{"formula": "PbHg3SSe3", "sg": "P3m1", "case": "-4.5% biaxial strain in the (0001) plane, other dimensions held", "xc": "vdW-DF", "elastic strain energy [meV/atom]": 38.47, "average in-plane stress (σ_xx + σ_yy)/2 (tensile > 0) [GPa]": -4.365}
{"formula": "CoZrGe", "sg": "#62", "case": "uniaxial strain ε = +1% along [010]", "xc": "PET-OMAD-S (machine-learned potential)", "elastic strain energy [meV/atom]": 0.610, "uniaxial stress σ (positive in tension) [GPa]": 1.335}
{"formula": "WHfO5", "sg": "#12", "case": "uniaxial strain ε = -0.5% along [001]", "xc": "AM05", "elastic strain energy [meV/atom]": 0.192, "uniaxial stress σ (positive in tension) [GPa]": -0.750}
{"formula": "3R-silver gallium oxide", "case": "uniaxial [0001] strain of +1.6%, laterally clamped", "xc": "GGA-PBEsol", "elastic strain energy [meV/atom]": 3.623, "uniaxial stress σ (positive in tension) [GPa]": 6.640}
{"formula": "C4H8N10O8", "sg": "P-1", "case": "-1.5% biaxial strain in the (001) plane", "xc": "r2SCAN+D3(BJ)", "elastic strain energy [meV/atom]": 0.664, "average in-plane stress (σ_xx + σ_yy)/2 (tensile > 0) [GPa]": -0.698}
{"formula": "Al6BAs7", "sg": "R3m", "case": "+2.25% biaxial strain in the (0001) plane, other dimensions held", "xc": "PET-OMat-S (machine-learned potential)", "elastic strain energy [meV/atom]": 11.41, "average in-plane stress (σ_xx + σ_yy)/2 (tensile > 0) [GPa]": 3.464}
{"formula": "CuPtCo5", "sg": "#107", "case": "[110]–[001] shear strain: +2.25%", "xc": "CHGNet 0.3.0 (machine-learned potential)", "elastic strain energy [meV/atom]": 1.697, "shearing stress [GPa]": 2.028}
{"formula": "Sc2YS3", "sg": "#164", "case": "uniaxial strain ε = -1% along [11-20]", "xc": "MACE-MPA-0 (machine-learned potential)", "elastic strain energy [meV/atom]": 0.618, "uniaxial stress σ (positive in tension) [GPa]": -1.063}
{"formula": "α-Bi2SeO5", "sg": "#39", "case": "(010) biaxial strain, ε_∥ = +4.5%, ε_⊥ = 0", "xc": "rVV10", "elastic strain energy [meV/atom]": 22.01, "average in-plane stress (σ_xx + σ_yy)/2 (tensile > 0) [GPa]": 4.013}
{"formula": "strontia", "sg": "#194", "case": "+2% (11-20) biaxial strain", "xc": "PET-OMat-S+D3(BJ) (machine-learned potential)", "elastic strain energy [meV/atom]": 8.075, "average in-plane stress (σ_xx + σ_yy)/2 (tensile > 0) [GPa]": 3.650}
{"formula": "C4H5N3O5", "sg": "#2", "case": "-1.2% (001) biaxial strain", "xc": "rVV10", "elastic strain energy [meV/atom]": 0.337, "average in-plane stress (σ_xx + σ_yy)/2 (tensile > 0) [GPa]": -0.455}
{"formula": "ordered Hf0.625Zr0.375N", "sg": "#10", "case": "-0.75% (001) biaxial strain", "xc": "MACE-MPA-0 (machine-learned potential)", "elastic strain energy [meV/atom]": 1.751, "average in-plane stress (σ_xx + σ_yy)/2 (tensile > 0) [GPa]": -3.170}
{"formula": "C8H8BrNO2", "sg": "P21", "case": "+4.5% shear strain between [100] and [010]", "xc": "r2SCAN+D3(BJ)", "elastic strain energy [meV/atom]": 0.370, "shearing stress [GPa]": 0.255}
{"formula": "Fe3DyB2", "sg": "#191", "case": "[11-20]–[0001] shear strain: +6.75%", "xc": "PET-OMat-S (machine-learned potential)", "elastic strain energy [meV/atom]": 19.12, "shearing stress [GPa]": 8.015}
{"formula": "perovskite rubidium calcium hydride", "case": "+2.4% (001) biaxial strain", "xc": "PET-OMat-S (machine-learned potential)", "elastic strain energy [meV/atom]": 3.600, "average in-plane stress (σ_xx + σ_yy)/2 (tensile > 0) [GPa]": 1.206}
{"formula": "Fe2Pt3Pd7", "sg": "C2/m", "case": "+1.8% shear strain between [010] and [100]", "xc": "MACE-MPA-0 (machine-learned potential)", "elastic strain energy [meV/atom]": 1.279, "shearing stress [GPa]": 1.512}
{"formula": "TiCl2", "sg": "Fmm2", "case": "+1% biaxial strain in the (010) plane, other dimensions held", "xc": "PET-OMat-S+D3(BJ) (machine-learned potential)", "elastic strain energy [meV/atom]": 1.970, "average in-plane stress (σ_xx + σ_yy)/2 (tensile > 0) [GPa]": 1.633}
{"formula": "ordered GeSe0.5Te0.5", "sg": "#8", "case": "+1.5% (001) biaxial strain", "xc": "SevenNet-0 (machine-learned potential)", "elastic strain energy [meV/atom]": 1.402, "average in-plane stress (σ_xx + σ_yy)/2 (tensile > 0) [GPa]": 0.547}
{"formula": "AuScBaTe3", "sg": "#63", "case": "(001) biaxial strain, ε_∥ = -2.4%, ε_⊥ = 0", "xc": "r²SCAN", "elastic strain energy [meV/atom]": 12.71, "average in-plane stress (σ_xx + σ_yy)/2 (tensile > 0) [GPa]": -2.949}
{"formula": "rock-salt niobium monocarbide", "sg": "#225", "case": "[110]–[001] shear strain: +1.12%", "xc": "MACE-MPA-0 (machine-learned potential)", "elastic strain energy [meV/atom]": 0.629, "shearing stress [GPa]": 1.575}
{"formula": "CoPd2", "sg": "Immm", "case": "+1.5% biaxial strain in the (001) plane", "xc": "MEAM (force field)", "elastic strain energy [meV/atom]": 8.802, "average in-plane stress (σ_xx + σ_yy)/2 (tensile > 0) [GPa]": 6.826}
{"formula": "HfCa6S8", "sg": "#225", "case": "uniaxial strain ε = +3% along [111]", "xc": "MACE-MPA-0 (machine-learned potential)", "elastic strain energy [meV/atom]": 4.946, "uniaxial stress σ (positive in tension) [GPa]": 2.190}
{"formula": "KTaO3", "sg": "Pm-3m", "case": "+0.75% shear strain between [110] and [001]", "xc": "PET-OMAD-S (machine-learned potential)", "elastic strain energy [meV/atom]": 0.206, "shearing stress [GPa]": 0.693}
{"formula": "SnPb7S6Se2", "sg": "#10", "case": "+3% (100) biaxial strain", "xc": "GGA-PBEsol", "elastic strain energy [meV/atom]": 13.78, "average in-plane stress (σ_xx + σ_yy)/2 (tensile > 0) [GPa]": 2.859}
{"formula": "chromium monosulfide", "sg": "#194", "case": "+1.2% (0001) biaxial strain", "xc": "GGA-PBEsol", "elastic strain energy [meV/atom]": 1.777, "average in-plane stress (σ_xx + σ_yy)/2 (tensile > 0) [GPa]": 1.915}
{"formula": "eta-Sn4Au", "sg": "#68", "case": "[100]–[010] shear strain: +2.25%", "xc": "r²SCAN", "remark": "doubtful", "elastic strain energy [meV/atom]": 0.497}
{"formula": "K2TaCl6", "sg": "Fm-3m", "case": "+1% biaxial strain in the (110) plane, other dimensions held", "xc": "SevenNet-l3i5 (machine-learned potential)", "elastic strain energy [meV/atom]": 0.471, "average in-plane stress (σ_xx + σ_yy)/2 (tensile > 0) [GPa]": 0.249}
{"formula": "Hg3ZnSTe3", "sg": "R3m", "case": "+1.8% shear strain between [11-20] and [0001]", "xc": "SevenNet-0 (machine-learned potential)", "elastic strain energy [meV/atom]": -5.404, "shearing stress [GPa]": 0.192}
{"formula": "NiPtCoSi3", "sg": "#25", "case": "+0.5% (100) biaxial strain", "xc": "PET-OMat-S (machine-learned potential)", "remark": "doubtful: it relaxed to a cell whose proportions differ from the given one's by over 8%", "elastic strain energy [meV/atom]": 0.039, "average in-plane stress (σ_xx + σ_yy)/2 (tensile > 0) [GPa]": 0.131}
{"formula": "2H-cuprous aluminate", "case": "[1-100]–[0001] shear strain: +6.75%", "xc": "PET-MAD-S 1.6 (machine-learned potential)", "elastic strain energy [meV/atom]": 6.916, "shearing stress [GPa]": 3.261}
{"formula": "trilithium phosphate", "sg": "#62", "case": "(010) biaxial strain, ε_∥ = +3%, ε_⊥ = 0", "xc": "r2SCAN+D3(BJ)-ATM", "elastic strain energy [meV/atom]": 8.856, "average in-plane stress (σ_xx + σ_yy)/2 (tensile > 0) [GPa]": 4.644}
{"formula": "A15 AuTa3", "case": "uniaxial strain ε = -2.4% along [110]", "xc": "EAM (force field)", "elastic strain energy [meV/atom]": 3.783, "uniaxial stress σ (positive in tension) [GPa]": -2.587}